Calculated properties

| crystal | space group | case | theory | remark | result |
|---|---|---|---|---|---|
| Al | Fm-3m | coherent twin boundary on (111), under 2% tensile biaxial strain in the plane | LDA on r2SCAN geometries | not checked against measurements | fault energy per unit area 62.8 mJ/m² |
| ruthenium (0001) surface, bare before adsorption, with 15.9 × 10¹⁴ S atoms/cm² adsorbed | - | removal of one surface atom as Ru(g), 0.76 nm² surface cell | r2SCAN+rVV10 | not checked against measurements; a rebuilt layer, which a real surface needn't reach; an upper bound | ΔE_rem (minimum over sites found, any ligands supplied by the surface) 7.16 eV |
| amorphous multicomponent oxide with In, Ga and Zn cations in a mole ratio of 5:1:3 | - | O atom (of a hydroxyl; neighbours Ga at 1.89 Å (which has 4 O), In at 2.16 Å (6 O); H at 1.010 Å; 1.01 Å from the defect) at interstitial H (charge -1; as a hydroxyl; nearest metals Ga at 2.4 Å, Ga at 2.5 Å, In at 2.6 Å, Zn at 3.0 Å and In at 3.1 Å) | r2SCAN ΔSCF | a learned potential made the glass; it may ionize in a larger cell; metals trap two of the electrons, and in HSE06 such forms are almost never as stable as charge +1; includes a lasting rearrangement of the glass; without the cell's charged background, about 0.2 eV higher per unit of positive charge | O 1s BE shift vs. mean O BE of the defect-free film 1.61 eV |
| O2 adsorbed on the (10-12) facet of NbSi2 with Si as the terminating layer | - | - | rev-vdW-DF2 | some starts fell apart, so it may be short-lived | shortest adsorbate-to-substrate O–Nb bond distance 1.98 Å; shortest adsorbate-to-substrate O–Si bond distance 1.69 Å; d(O–O) in the adsorbate 1.51 Å |
| amorphous multicomponent oxide with In, Ga and Zn cations in a mole ratio of 1:3:2 | - | hydroxyl's H at interstitial H (charge +1) | LAK on r2SCAN geometries | such values missed their lab check, which had only other elements; a learned potential made the glass | avg. absolute ²H QCC (C_Q, 21 sites) 0.243 MHz; ²H nuclear quadrupole coupling constant C_Q (absolute value, minimum over 21 sites) 0.161 MHz; largest ²H NMR quadrupolar coupling magnitude C_Q in a set of 21 sites 0.298 MHz; standard deviation (1σ) of the magnitude of the ²H quadrupolar coupling constant C_Q over 21 sites 0.044 MHz; mean magnitude of the ²H quadrupolar coupling constant C_Q over the 4 sites whose O is bonded to 1 In and 1 Ga 0.222 MHz; size of the quadrupole coupling C_Q of ²H (mean over the 3 sites where its O is bonded to 1 In, 1 Ga and 1 Zn) 0.261 MHz |
| amorphous Ga2O3 | - | Ga atom (bonded to 5 O; to 4 O without the defect; 2.72 Å from the defect) at interstitial H (charge -1; as a hydroxyl; nearest metals Ga at 2.4 Å, Ga at 2.6 Å, Ga at 2.7 Å, Ga at 2.8 Å and Ga at 2.9 Å) | DFT (r2SCAN) | such values missed their lab check; a learned potential made the glass; metals trap two of the electrons, and in HSE06 such forms are almost never as stable as charge +1; includes a lasting rearrangement of the glass | C_Q (e²qQ/h) of ⁷¹Ga -14.5 MHz; quadrupole asymmetry parameter η 0.83 |
| amorphous In-Ga-Zn oxide (In:Ga:Zn = 2:1:2) | - | H atom (of a hydroxyl; nearest O at 0.976 and 2.31 Å; its O has Zn at 2.03 Å (which has 5 O), Zn at 2.10 Å (4 O), In at 2.23 Å (5 O)) at interstitial H (charge +1; as a hydroxyl; nearest metals Zn at 2.5 Å, Zn at 2.6 Å, In at 2.8 Å, Zn at 2.9 Å and Zn at 3.0 Å) | LAK on r2SCAN geometries | such values missed their lab check, which had only other elements; a learned potential made the glass | quadrupolar coupling C_Q(²H) 0.271 MHz; quadrupole asymmetry parameter η 0.02 |
| bilayer of α-In2Se3-type Ga2S3 (fourfold side up) on α-In2Se3-type Ga2S3 (fourfold side down) in AbBcA CaBbC stacking | - | stacking sequence read from the bottom up, capital letters denote anions | rev-vdW-DF2 | not checked against measurements | wavenumber of the rigid-layer shear mode 14.6 1/cm; interlayer breathing mode frequency in the rigid-layer approximation 29.2 1/cm |
| O dangling bond (backed by one Si) near the interface of SiO2 on Si0.75Ge0.25(001) strained to Si | - | 5.3 Å into the amorphous SiO2 from interface 1, total charge 0, reaction: O-H + H′2 → O-H′ + HH′ | HISS | one path at one site in one model; the reactants have a lower arrangement; the same calculation in HSE06 missed its lab check | activation barrier in the forward direction 3.02 eV |
| complex stacking fault on (1 1 1) with displacement vector 1/6[1 1 -2] in L12 Al3Sc | - | - | DFT (r2SCAN) | not checked against measurements | stacking fault energy 0.572 J/m² |
| vacancy-compensated In-doped Pca2₁ Hf0.5Zr0.5O2, In on 12.5% of cation sites and vacancies on 3.12% of O sites | - | at zero stress, single quasirandom Hf14Zr14In4O62 supercell without domain walls, tensor axes: 1 long axis, 3 along P (P = 0 in fluorite) | r2SCAN+rVV10 | not checked against measurements; functionals disagree widely | piezoelectric strain constant d33 -0.1 pm/V; effective piezoelectric coefficient d33,f of a clamped film along c -1.08 pm/V |
| gaseous InMe2(OCH2CF3) | - | name: dimethyl(2,2,2-trifluoroethoxo)indium | ωB97M-V//ωB97X-D3(BJ) | - | oxygen 2p content of the orbital vacated by vertical electron removal 58 %; carbon 2p content of the orbital vacated by vertical electron removal 26 %; hydrogen 1s content of the orbital vacated by vertical electron removal 8 %; r_rms of the orbital vacated on vertical ionisation 1.9 Å |
| ZrCoP | Pnma | crystal structure from r2SCAN, cell edges b, a, c in order of increasing length | HSE06 + Boltzmann transport with a constant mean free path | not checked against measurements; its Fermi surface is small, so slight doping could change this greatly | three-axis average of the transverse orbital MR at a field-mean free path product of 100 T nm 4.0 %; three-axis average of the transverse orbital MR at a field-mean free path product of 1000 T nm 160 %; longitudinal orbital MR (three-axis average, field × mean free path = 100 T nm) 0.68 %; longitudinal orbital MR (three-axis average, field × mean free path = 1000 T nm) 12 % |
| free pair of neutral aluminum and rhenium atoms | - | lowest-energy state found, classical scattering from the repulsive branch, as a function of c.m. collision energy | scalar-relativistic LDA | not checked against measurements | momentum transfer cross-section σmt at a collision energy of 100 eV 3.83 Å²; momentum transfer cross-section σmt at a collision energy of 300 eV 2.34 Å²; momentum transfer cross-section σmt at a collision energy of 1000 eV 1.21 Å²; momentum transfer cross-section σmt at a collision energy of 3000 eV 0.614 Å² |
| CuAl2 | I4/mcm | off-center substitutional F at the Cu site | RPBE + defect scattering theory | not checked against measurements | direction-averaged residual resistivity per atomic percent in the dilute limit 7.02 μΩ cm per at.% |
| the reaction Al(CH3CH(CH2)CH3)2I* → Al(CH3CH(CH2)CH3)2* + I* on Al-terminated Al3Ti(110) | - | - | optB88-vdW//rev-vdW-DF2 | the same calculation in rev-vdW-DF2 missed its lab check; no saddle, as the path falls straight to the products; further bonds break past the saddle; the top lies below the separated reactants or products | activation energy along the proposed path, from the adsorbed reactant -0.08 eV; maximum energy along the proposed reaction path, relative to the gas-phase reactant -1.57 eV |
| gas-phase reaction CF2O → CFO + F | - | - | a collision-limit estimate on ωB97M-V//PBE0-D3(BJ) with Lindemann falloff | not checked against measurements | common logarithm of an upper bound to k in s⁻¹ at 300 °C, N2 bath gas at 100 Pa -33.6 |
| a-SiO2 (4.1 OH/nm²) | - | band of the bend of SiH bonded to Cl and two O (2 modes per cell) at the reacting site after the step O-SiHCl2* + H2O → O-SiHCl(OH)* + HCl (earlier: SiHCl3 binds at O-H and loses Cl as HCl), cell area 1.5 nm² | DFT (PBEsol) | such values missed their lab check in r2SCAN+rVV10; one small patch, and a learned potential made the glass; the product may have lower forms | intensity-weighted ⟨ν̃_harm⟩ 800 1/cm |
| amorphous In-Ga-Zn oxide (In:Ga:Zn = 2:1:3) | - | O atom (bonded to 1 In, 1 Ga and 2 Zn; 2.65 Å from the defect) at an O vacancy holding one H (charge -1; as H on metal; the missing O was bonded to 1 In, 2 Ga and 1 Zn; nearest metals Ga at 1.3 Å, In at 1.7 Å, Zn at 2.7 Å, Ga at 3.1 Å and Zn at 3.3 Å) | LAK on r2SCAN geometries | such values missed their lab check; a learned potential made the glass; metals trap two of the electrons, and in HSE06 such forms are almost never as stable as charge +1; the sign means little, as η is near 1 | ¹⁷O QCC (C_Q) -3.07 MHz |
| free-standing ZrO2 slab (parent phase: tetragonal P42/nmc, orientation: (001), cation layers: 3) | - | Miller indices referred to a 3.6 × 3.6 × 5.2 Å cell, clean surface | one-shot HSE06 on r2SCAN+rVV10 orbitals and geometries | this method missed its lab check; the k-mesh can miss a band edge | IP (bulk VBM, average of both sides) 8.62 eV |
| β-ZrF4(100) with one extra ZrF4 unit | - | reaction Zr* + 4 F* + 2 HCl(g) → ZrF2Cl2(g) + 2 HF(g) at the added Zr atom (originally bonded to 6 F), 1.54 nm² surface cell | rev-vdW-DF2//r2SCAN+rVV10 | r2SCAN+rVV10 missed its lab check on which materials etch | overall energy of reaction per atom etched 1.79 eV |
| Si | - | zinc-vacancy complex (Zn_Si–v_Si), total magnetization (μB): 1 for q = -1, 2 for q = -2, metastable minimum for q = -2 | DD-r2SCAN | it has rearranged away from the named sites; the spin is unsure | generalized coordinate change ΔQ, charge states -1/-2 10.23 amu^½ Å; largest atom displacement on changing charge state, -1/-2 1.21 Å |
| non-crystalline CaMgSi2O6 | - | reaction Mg-O + H2O → Mg-OH + H-O of one molecule with one Mg-O bond, at one 2.02 Å bond picked for a low transition state and for a low product, with the attacked Mg bonded to 5 O, and the leaving O to 1 Si, 1 Mg and 1 Ca at angles of 88° and 118° to the bond | rev-vdW-DF2 on r2SCAN+rVV10 geometries | not checked against measurements; a learned potential made the glass; other bonds change too; the search is unsure in glasses with a metal; includes a lasting rearrangement of the glass | insertion energy of the intact molecule from the gas phase to a site beside the bond in the empty glass -1.19 eV |
| amorphous multicomponent oxide with In, Ga and Zn cations in a mole ratio of 4:2:3 | - | In atom (bonded to 5 O; 3.50 Å from the defect) at interstitial H (charge -1; as a hydroxyl; nearest metals In at 2.6 Å, In at 2.7 Å, In at 3.0 Å, Zn at 3.0 Å and In at 3.2 Å) | HSE06 on r2SCAN geometries | such values missed their lab check, which had only other elements; a learned potential made the glass; metals trap two of the electrons, and in HSE06 such forms are almost never as stable as charge +1 | ¹¹⁵In NQCC (C_Q) 328 MHz |
| a Si vacancy near the interface of SiO2 on the polar faces of 4H-SiC | - | 0.7 Å into the 4H-SiC from interface 1, the Si face, (0001), of 4H-SiC against SiO2, at a site bonded to 3 C + 1 O | HISS | one site in one model; a metastable level in HSE06; includes a wider rearrangement of the stack; its rebonding leaves an atom further out short of a bond; not converged with the cell's size; a broken-symmetry spin state; the same calculation in HSE06 missed its lab check | trap energy ET − EV for the -1/-2 transition, with EV of 4H-SiC 2.63 eV |
| SiH3OH_ads → SiH2OH_ads + H_ads on silicon-terminated Mo3Si(110) | - | - | rev-vdW-DF2 | this method missed its lab check; no saddle was found on the path | activation energy along the proposed path, from the adsorbed reactant 0.20 eV; maximum energy along the proposed reaction path, relative to the gas-phase reactant -1.37 eV |
| bixbyite In2O3 | Ia-3 | Nb on In's site, C2-symmetric In site, charge +2, no free-carrier scattering, 1e20 defects/cm³ | HSE06 (partly with r2SCAN force constants) + T-matrix and Boltzmann transport | the same calculation in r2SCAN missed its lab check on dopants that give free carriers; the defect's scattering is probably a little low | thermal conductivity (lattice part, 200 K) 19.1 W/m-K; thermal conductivity (lattice part, 400 K) 8.69 W/m-K; thermal conductivity (lattice part, 600 K) 5.94 W/m-K |
| bare (100) face of TiN | - | reaction RuO4 → RuO2* + O* + O* (in which further bonds part too), 1.16 nm² supercell | optB88-vdW//r2SCAN+rVV10 | r2SCAN+rVV10 missed its lab check on barriers; a higher saddle may lie on the way; other bonds change too | ΔETS (vs. separated reactants) -6.07 eV |
| ScCl2/ScSi(010) (Sc/Si-terminated, axis convention c < a < b) | - | - | RPBE//rev-vdW-DF2 | the same calculation in rev-vdW-DF2 missed its lab check | E_form (ref. Sc(s), HCl(g), H2(g)) -4.49 eV |
| WSi2 | I4/mmm | free-standing 0.91 nm thick (110) film, 4 atomic layers | RPBE on rescaled r2SCAN geometries | not checked against measurements | energy per atom relative to the bulk crystal at 0 K 0.396 eV per atom; effective surface energy γ_eff at 0 K (excess energy per nominal area) 2.11 J m⁻² |
| Ta(HF)(NH)F4 adsorbed on the N-terminated (10-11) surface of ε-TaN | - | - | RPBE//rev-vdW-DF2 | the same calculation in rev-vdW-DF2 missed its lab check; a bond is so stretched that an adsorbate may be little more than its pieces; some starts fell apart, so it may be short-lived | ΔEf [Ta(s), HF(g), NH3(g), H2(g) reference] -7.00 eV |
| ruthenium interstitial in amorphous Ga2O3 | - | +2 charge state, Fermi level at the middle of the gap, averaged over supercells using the most stable site in each | PBEsol on r2SCAN geometries | not checked against measurements; a learned potential made the glass; charge or spin leaves the guest in some cells; an electronic state is unsure | incorporation energy with respect to bulk Ru 0.68 eV; solution energy referenced to the isolated Ru atom -7.09 eV |